When the reaction N-H* + VO(OiPr)3 → N-VO(OiPr)2* + iPrOH (first ligand exchange) on β-Si3N4(0001) with 6.0 NH2 and 6.0 NH per nm² (1.50 nm² cell) is calculated with transition-state theory on rev-vdW-DF2//r2SCAN+rVV10 (remark: r2SCAN+rVV10 missed its lab check on barriers), the log10 of the surface reaction rate constant in s⁻¹, starting from the adsorbed state, at 100 °C is -1.4, the log10 of the surface reaction rate constant in s⁻¹, starting from the adsorbed state, at 200 °C is 1.5, the log10 of the surface reaction rate constant in s⁻¹, starting from the adsorbed state, at 300 °C is 3.4 and the log10 of the surface reaction rate constant in s⁻¹, starting from the adsorbed state, at 400 °C is 4.8. We ran transition-state theory on HSE06-D3(BJ)//r2SCAN+rVV10 on the reaction O-WF5* + glycol → O-WF4(OCH2CH2OH)* + HF (co-reactant's ligand exchange; following O-H* + WF6 → O-WF5* + HF; the grafted W is bonded to one O of the surface) on (101) surface of α-cristobalite SiO₂ with 4.9 Q³ silanols per nm² (1.63 nm² cell) (remark: r2SCAN+rVV10 missed its lab check on barriers) and found that its base-10 logarithm of the forward reaction rate constant (s⁻¹) from the adsorbed complex at 400 °C is 3.7.